ZnMoO4, B substituting for Zn in a sheet, 1 in 6 by HISS -> calculated widest band gap in the vicinity of the Fermi level 2.581 eV, calculated HOMO-LUMO energy gap ΔE$_{HL}$ 2.128 eV, net spin magnetic moment per cell 1 Bohr magnetons, largest single-site spin moment (m$_{max}$) 0.531 Bohr magnetons
Mg2MnI3Br3 in P1 by LAK -> net spin moment 0.56 μB/atom
Hf$_3$PtAl$_3$Ge$_2$ in No. 189, (10-10) facet, 5.9 Å film by HSE (remark: doubtful: it includes the strain energy of another functional's geometry) -> surface formation energy 1.38 J/m^2
La$_2$TaNbO$_8$ in No. 5, As on the O site (site 1 of 4), 1 in 16 by HSE -> calculated HOMO-LUMO energy gap ΔE$_{HL}$ 1.573 eV, net spin magnetic moment per cell 1 Bohr magnetons, largest single-site spin moment (m$_{max}$) 0.372 Bohr magnetons
RbKHgTe in No. 216, Sr on the K site, 1 in 8 by MS-B86bl (remark: doubtful: the moment doesn't fit the electron count, so bands are partly filled on this k-mesh) -> net spin magnetic moment per cell 0.749 Bohr magnetons, largest single-site spin moment (m$_{max}$) 0.013 Bohr magnetons
Mg$_2$Cd$_4$SSe$_5$ in No. 6, Sb on the Se site (site 1 of 5), 1 in 10 by mBEEF -> net spin magnetic moment per cell 0.998 Bohr magnetons, largest single-site spin moment (m$_{max}$) 0.263 Bohr magnetons
MoGaO$_3$ in No. 15 by r²SCAN (remark: not the ground state) -> cell length a 10.80 Å, lattice constant b 9.155 Å, c-axis length 5.714 Å, ρ$_{calc}$ 5.481 g cm⁻³, mean nearest-neighbour distance 1.882 Å, conventional-cell β 113.6 deg
NdTeCl, film with its surfaces parallel to the (001) planes, about 8 Å thick, with S for the outermost Te by r²SCAN -> net spin moment 1.00 μB/atom
strontium peroxide in No. 71, (100) facet, 18.9 Å film by GGA-PBEsol -> E$_{vac}$ − E$_{CBM}$ 1.63 eV
Sr$_2$AgGa in No. 38, (010) facet, 6.8 Å film by BLYP -> E$_{vac}$ − E$_F$ 1.68 eV
HgZn$_5$Se$_2$Te$_4$ in No. 143, neutral antisite Hg on the Zn sublattice (next to 2 Se and 2 Te), 36-atom cell by HSE -> calculated widest band gap in the vicinity of the Fermi level 1.314 eV, calculated HOMO-LUMO energy gap ΔE$_{HL}$ 1.314 eV
Mg$_3$TaIr$_4$ in No. 123, Fe on the Ir site, 1 in 16 by PET-OMat-S (machine-learned potential) -> substitution energy E$_{sub}$ 1.63 eV
Ge$_5$Te$_6$ in No. 12, (110) facet, 5.8 Å film by mTASK (remark: doubtful: the cells may differ in a second way, such as a distortion that only some of them made, so their differences needn't come from the stated change) -> E$_{vac}$ − E$_F$ 4.58 eV
La$_2$Ni$_3$IrGe$_4$ in No. 99, neutral Ni-site vacancy (4-fold site), 30-atom cell by v2-sregTM -> density of states N(E) averaged over approximately E$_F$ ± 0.4 eV 0.638 states/eV per atom
Y$_4$InSe$_3$ in No. 139 by HSEsol -> volume per atom 24.6 Å³/atom
magnesium cyanamide in No. 166, (11-20) facet, 4.9 Å film by GGA-PBEsol -> E$_{vac}$ − E$_{VBM}$ 5.09 eV